DFT results

1. non-crystalline SiO2 with 4.1 surface OH groups per square nanometer, reaction O-H* + Mo(C6H6)2 → O-Mo(C6H6)(C6H6·H)* at a full inhibitor layer of acetic acid (bound by AcOH + OH* → C2H3O2* + H2O; 3.4 per nm²), 1.45 nm² supercell, gas pressure 10 Pa: transition-state theory on optB88-vdW//r2SCAN+rVV10 (remark: not checked against measurements; one patch of a glass that a learned potential made; the slab has a lower form; with estimated vibrations) log10 of the rate constant from the adsorbed state in s⁻¹ at 250 °C -11.4